Q: What does G0W0 with the Bethe-Salpeter equation (from r²SCAN) give for NaBa2TcH6 in Fm-3m?
A: The lowest zero-momentum exciton energy E_X (G0W0/BSE) is 1.71 eV and the calculated exciton binding energy included in the optical gap is 0.74 eV.

Q: What does G0W0 with the Wannier-Mott model (from r²SCAN) give for LaY4N5 in R-3m?
A: The lowest zero-momentum exciton energy E_X (G0W0/BSE) is 1.14 eV.